Computed values

formula  symmetry  case  theory  remark  result
Nb6 Pd1 Ru1  Pm-3  (100) slab  r2SCAN meta-GGA  on the Nb2Pd side of (100), with the saddle 0.68 eV below the gas  E_a(H2O(g) dissociative adsorption, r2SCAN) 0.00 eV
Mg3 Se2 Te1  Cc  Mn replacing Mg (MnMg)  the study of a defect in HSE06 (with r2SCAN+rVV10's lattice and size correction)  -  HSE06 donor ionization energy 3.18 eV; distance of the deepest charge transition level from the closer band edge, calculated with HSE06 0.07 eV
praseodymium scandium oxide (PrScO3)  Pnma  -  r2SCAN meta-GGA  -  G 88 GPa; tensile modulus 225 GPa
Nb3Rh7  Cmmm  -  r2SCAN+rVV10  -  magnetic moment per atom 0.00 μB per atom
O12 Sb2 Zn7  C2/c  -  r2SCAN meta-GGA  -  density ρ 6.23 g/cc; signed distance to the hull of all other phases (positive above) 17 meV atom⁻¹; atomization energy per atom 3.97 eV/atom
As2 K2 Si1  Ibam  -  r2SCAN+rVV10  -  hydrogenic donor binding energy 198.4 meV; a_B* of a hydrogen-like donor 4.3 Å; static permittivity ε_s in the screened Coulomb potential of a point charge 8.9
SrSnGeO5  C2/c  -  HSE06 hybrid DFT  -  computed band gap 4.44 eV
Mg7 Sr2  R-3m  (10-11) slab  r2SCAN meta-GGA  -  work function 2.93 eV